Computed values

formula	theory	remark	ΔG of adsorption at 200 °C and a pressure of 10 Pa, harmonic adsorbate model [eV]	ΔG of adsorption at 300 °C and a pressure of 10 Pa, harmonic adsorbate model [eV]	ΔG of adsorption at 400 °C and a pressure of 10 Pa, harmonic adsorbate model [eV]
cyclic adsorbate cyclo[CH(CH2CH3)CH2CH2CH2CH2CH2] on a Ru(10-15) slab	optB88-vdW//rev-vdW-DF2	the same calculation in rev-vdW-DF2 missed its lab check on binding energies	0.02	0.29	0.55